First-principles data

1. Si (space group Fd-3m, no. 227), zinc replacing silicon at the Frank partial dislocation bordering an inserted extra plane, Burgers vector 1/3⟨111⟩, line along ⟨110⟩, fault plane (111), core structure: 5/7 ring, with every atom fourfold, one defect per 15.4 Å of line: dielectric-dependent r2SCAN hybrid on r2SCAN geometries (remark: the same calculation in r2SCAN missed its lab check) Eb to the dislocation (Eb > 0 attractive), EF at midgap, q_core = 0, q_bulk = -1 1.97 eV
2. SiC (space group F-43m, no. 216), Si-site V at a perfect (undissociated) screw dislocation, Burgers vector 1/2⟨110⟩, line along ⟨110⟩, core structure: glide set, reconstructed with a double period, one defect per 12.3 Å of line: HSE06 on r2SCAN geometries (remark: the same calculation in r2SCAN missed its lab check in Si) Eb to the dislocation (Eb > 0 attractive), EF − E_VBM = 0.49 eV 0.83 eV, Eb to the dislocation (Eb > 0 attractive), EF − E_VBM = 2.23 eV 1.35 eV
3. Mo (space group Im-3m, no. 229), Mo-site Bi impurity at the mixed dislocation (b = 1/2⟨111⟩, character angle 71°), b = 1/2⟨111⟩, line direction ⟨111⟩, slip plane (110), defect spacing of 8.1 Å along the line: RPBE on PBEsol geometries (remark: the same calculation in r2SCAN missed its lab check in other metals) defect–dislocation binding energy, positive for attraction 1.50 eV
4. InP (space group F-43m), Si on In's site at the perfect screw dislocation, Burgers vector 1/2⟨110⟩, line along ⟨110⟩, core structure: glide set, reconstructed with a double period, one defect per 16.7 Å of line: HSE06 on r2SCAN geometries (remark: the same calculation in r2SCAN missed its lab check in Si) Eb to the dislocation (Eb > 0 attractive), EF − E_VBM = 0.55 eV 0.23 eV, Eb to the dislocation (Eb > 0 attractive), EF − E_VBM = 1.25 eV 0.38 eV
5. GaAs (space group F-43m, no. 216), Au_Ga substitutional defect at a 30° Shockley partial with As core, Burgers vector 1/6⟨112⟩, line along ⟨110⟩, glide plane (111), core structure: glide set, with its core atoms paired along the line, one defect per 16.0 Å of line: HSE06 on r2SCAN geometries (remark: the same calculation in r2SCAN missed its lab check in Si; includes the potential of a charged line, which depends on the cell) Eb to the dislocation (Eb > 0 attractive), EF − E_VBM = 0.12 eV 1.34 eV, Eb to the dislocation (Eb > 0 attractive), EF − E_VBM = 0.93 eV 0.89 eV
6. GaN (space group P6_3mc, no. 186), F_N at an (a+c)-type threading mixed dislocation, 1/3⟨11-23⟩ dislocation on (1-100), line parallel to [0001], energetically preferred core among those found, defect–defect distance along the line 10.4 Å: dielectric-dependent r2SCAN hybrid on r2SCAN geometries (remark: the same calculation in r2SCAN missed its lab check in Si; may not be converged with the cell's size) segregation energy to the dislocation for charge state +2, sign chosen so that positive means attraction 2.76 eV
7. Ta (space group Im-3m, no. 229), substitutional S on the Ta site at the 1/2⟨111⟩ screw dislocation, b = 1/2⟨111⟩, ξ ∥ ⟨111⟩, defect repeated periodically every 8.5 Å along the line: r2SCAN on PBEsol geometries (remark: this method missed its lab check) defect–dislocation binding energy, positive for attraction 1.03 eV
8. AlP (space group F-43m, no. 216), Cd_Al at the Al core of the 30° Shockley partial dislocation, Burgers vector 1/6⟨112⟩, line along ⟨110⟩, glide plane (111), core structure: glide set, with its core atoms paired along the line, one defect per 15.5 Å of line: HSE06 on r2SCAN geometries (remark: the same calculation in r2SCAN missed its lab check in Si; includes the potential of a charged line, which depends on the cell) Eb to the dislocation (Eb > 0 attractive), EF − E_VBM = 1.21 eV 1.34 eV, Eb to the dislocation (Eb > 0 attractive), EF − E_VBM = 2.28 eV 0.17 eV